Simulation summary

Within DFT-HSE06, a neutral As vacancy in La2AsSe in P4/mmm (32-atom cell) (remark: doubtful: the average over energy may be far from the value at the Fermi level itself, and can even change the other way) is found to have a density of states within about 0.4 eV of the Fermi level of 0.366 states/eV per atom.